| Compound | Symmetry | System | Functional | Remark | Result |
|---|---|---|---|---|---|
| wurtzite AlN | P63mc | Os on Al's site, charge +3, spin 1, about C3v symmetry, nucleus: Al with 4 N at 1.86 to 2.01 Å, 3.23 Å from the atom with the most spin, mean of 3 alike | PBEsol on HSE06 geometries | the isotropic part lacks core polarization | isotropic ²⁷Al hyperfine coupling a 3.69 MHz; axial ²⁷Al hyperfine coupling b (A∥ = a + 2b) 1.75 MHz |
| adsorbate-free hexagonal La<sub>2</sub>O<sub>3</sub>(0001) | - | etch step COF2(g) → COF (on 1 La and 1 O) + F (on 3 La), with the surface's La-O formed (COF2 breaking its C-F bond), 1.20 nm² supercell | rev-vdW-DF2//r²SCAN+rVV10 | not checked against measurements; the path starts from an adduct; the saddle covers only a later part of the step; the saddle covers only part of the step | reverse barrier 0.64 eV |
| ordered PbZr<sub>0.5</sub>Ti<sub>0.5</sub>O<sub>3</sub> | R3m | Pd<sub>i</sub>, chemical potentials referenced to the elemental phases | rev-vdW-DF2 with HSE06 band edges | a lower state may be missing; not checked against measurements | formation energy with Fermi level in mid gap 2.49 eV; most stable charge with Fermi level in mid gap 2 e |
| Al(CH<sub>3</sub>)<sub>3</sub>* ⟶ Al(CH<sub>3</sub>)<sub>2</sub>* + CH<sub>3</sub>* on Al/Ir-terminated IrAl(110) with an F areal density of 9.8 atoms per nm² | - | 1.02 nm² surface supercell | optB88-vdW//rev-vdW-DF2 | this method puts whole depositions too far uphill; the surface itself rearranges; the layer rearranges into a higher form than its reference, and a lower one may exist; an adsorbed state may be short-lived; it may split as it lands; the layer has a lower arrangement that the search missed; the search may have missed a lower arrangement of the layer; may include a further rebuilding of the surface | reaction energy (each species adsorbed separately) -0.86 eV |
| rearranged form of bare C54-TiSi<sub>2</sub>(001), after adsorbing 15.3 S per nm² | - | reaction S(g) → S(surface), surface unit cell of 1.57 nm² | RPBE//r²SCAN+rVV10 | not checked against measurements; a rebuilt layer, which a real surface needn't reach | mean reaction energy (from zero up to this coverage) -3.90 eV |
| CoAl | Pm-3m | in shear on (001) along [100], other stresses relaxed | r2SCAN | run without spin, though a magnetic state lies lower at the highest stress | distance between the Co-Al neighbours that the load stretches most (at 17.5% shear strain) 2.610 Å; distance between the Co-Al neighbours that the load stretches most (at 21% shear strain) 2.649 Å; distance between the Co-Al neighbours that the load stretches most (at 24.5% shear strain) 2.690 Å; distance between the Co-Al neighbours that the load stretches most (at 28% shear strain) 2.733 Å; distance between the Co-Al neighbours that the load stretches most (at 31.5% shear strain) 2.778 Å; distance between the Co-Al neighbours that the load stretches most (at 35% shear strain) 2.825 Å |
| Ga atom inserted into amorphous La<sub>2</sub>Si<sub>2</sub>O<sub>7</sub> | - | charge state +1, E<sub>F</sub> at midgap, averaged over the lowest-energy site of each cell | PBEsol on r²SCAN geometries | not checked against measurements; a learned potential made the glass | solution energy (against bulk Ga) 0.41 eV; solution energy (against a free Ga atom) -2.65 eV |
| a-Al<sub>2</sub>O<sub>3</sub> (7.2 OH/nm²) | - | N atom (bonded to 2 C and Si) of intact adsorbed SiH2(NEt2)2, surface concentration Γ = 0.45 nm⁻² | PBEsol ΔSCF on r²SCAN+rVV10 geometries | its lab check passed, but had no case like this; one small patch, and a learned potential made the glass; the surface is metastable, as it has a lower form | core-level N 1s binding energy (from the vacuum level of the adsorbate-free surface, calibrated to one measured line) 403.88 eV |